Calculated properties

F adsorbed on clean InP(110), coverage 4.1 nm⁻², cell area 1.47 nm² | r2SCAN+rVV10 (remark: a rebuilt layer, which a real surface needn't reach; from a provisional projection) | mean ICOHP of the intact back bonds to In before the modification (lifted surface P bonded to 4 F of the added atoms): -5.07 eV | mean ICOHP of the intact back bonds to In after the modification (lifted surface P bonded to 4 F of the added atoms): -3.72 eV
initially bare bixbyite In2O3(111), after adsorbing 10.1 HCl per nm², 1.78 nm² cell | r2SCAN+rVV10 (remark: a rebuilt layer, which a real surface needn't reach; from a provisional projection) | mean ICOHP of the intact back bonds to In before the modification (surface O bonded to 1 H of the added atoms): -3.91 eV | mean ICOHP of the intact back bonds to In after the modification (surface O bonded to 1 H of the added atoms): -3.09 eV